With r²SCAN+rVV10, we obtain for CH₅O₃P (P2₁/c) an E_form of -1.09 eV per atom.
Calculations on TaV₂Mo₈ (C2/m) with r2SCAN yield an E_form of -0.10 eV per atom.
With r2SCAN, we obtain for BaSrSn₄ (F4̄3m) an E_form of -0.52 eV per atom.
With r²SCAN+rVV10, we obtain for La₄As₂SeS (Imma) an E_form of -2.14 eV per atom.